Calculated properties

formula; space group; case; theory; remark; result
CuCoS2(11-20) slab; R-3m; film 14.9 angstroms in thickness; HSE06 hybrid DFT; doubtful: it includes the strain energy of another functional's geometry; surface energy 0.86 J/m²
Ba2AgGa4Ge3; P-4m2; neutral Ba vacancy, 30-atom cell; r2SCAN meta-GGA; -; density of states within about 0.4 eV of the Fermi level 0.326 states/eV per atom